Computed values

formula, space group, method, density of states N(E) averaged over approximately EF ± 0.4 eV [states/eV per atom]
orthorhombic Zr3Co4Ge4, "Immm, No. 71", SG4, 0.753